r²SCAN-L predicts that Mo3VTeSSe6 (Pm, #6) has a mean density of states in a window of roughly ±0.4 eV centred on E_F of 0.383 states/eV per atom.

AM05 predicts that La4NiGa3 (Pmm2, #25) has a mean density of states in a window of roughly ±0.4 eV centred on E_F of 1.033 states/eV per atom.

optB88-vdW predicts that a V_{O}^{0} center (site 1 of 2) in La2IrRhP2O2 (P-4m2, #115) (32-atom cell) has a mean density of states in a window of roughly ±0.4 eV centred on E_F of 0.525 states/eV per atom.

rev-vdW-DF2 gives a neutral Ca-on-Y antisite in SrCa2YSe4 (P2/m) (32-atom cell) a mean density of states in a window of roughly ±0.4 eV centred on E_F of 0.232 states/eV per atom.

r²SCAN+rVV10 predicts that TiPtAl5 (P4/mmm, #123) has a mean density of states in a window of roughly ±0.4 eV centred on E_F of 0.443 states/eV per atom.

HSE06 predicts that a Si_{Al} center (3-fold site) in La3Al2I2 (P-1, #2) (1 in 8) has a mean density of states in a window of roughly ±0.4 eV centred on E_F of 0.468 states/eV per atom.

r²SCAN predicts that InGaPSb (P3m1) has a mean density of states in a window of roughly ±0.4 eV centred on E_F of 0.128 states/eV per atom.

GGA-PBEsol predicts that a V_{Sr}^{0} center in SrHfB2C2 (P-3m1, #164) (24-atom cell) has a mean density of states in a window of roughly ±0.4 eV centred on E_F of 0.232 states/eV per atom.